Calculated properties

Calculations on interstitial copper at a prismatic stacking fault lying in the (11-20) plane of gallium nitride (GaN) (P6$_3$mc) (with a shift of 1/2[1-101], charge +1) with r2SCAN yield a Bader charge of Cu (on the lowest site in the fault) of 0.46 e, a distance from Cu to its nearest atom (on the lowest site in the fault) of 1.93 Å, a Bader charge of Cu (far from the fault) of 0.46 e and a distance from Cu to its nearest atom (far from the fault) of 1.991 Å.